DFT results

PBEsol predicts that NbRu4Al3 (space group P4/mmm) has a DOS within ~0.2 eV of E$_F$ of 0.549 states/eV per atom, a shear modulus (VRH average) of 115.0 GPa, an isotropic Young's modulus in the Voigt–Reuss–Hill (VRH) scheme of 296.3 GPa, a C$_{11}$ of 395.2 GPa, a C$_{12}$ of 146.0 GPa and a C$_{13}$ of 157.1 GPa.
SCAN predicts that Zr$_3$SSe$_3$Te$_2$ (space group P3m1) has a DOS within ~0.2 eV of E$_F$ of 0.194 states/eV per atom.